At the DFT (r2SCAN) level, ordered Mg0.5Cd0.5S in I41/amd, no. 141 (T/K = 300) shows a frequency below which heat is carried in 100 nm grains (50%) of 74 cm-1 and a frequency below which heat is carried in 100 nm grains (90%) of 210 cm-1.

At the DFT (r2SCAN) level, Ba4Ga6O12S in I-43m, no. 217 (remark: signs depend on the cell's orientation) shows a piezoelectric stress coefficient (e14) of 0.31 C/m².

At the r2SCAN + spin-orbit coupling level, conduction electrons in Tl2TeCl6 in Fm-3m, no. 225 shows a highest power factor over relaxation time (300 K) of 14 ×10¹⁰ W/(m K² s), a highest power factor over relaxation time (600 K) of 29 ×10¹⁰ W/(m K² s) and a highest power factor over relaxation time (900 K) of 34 ×10¹⁰ W/(m K² s).

At the r2SCAN+U+rVV10 level, CrTa2F12 in P-1 shows an isochoric specific heat at 298 K of 0.475 J/(g K).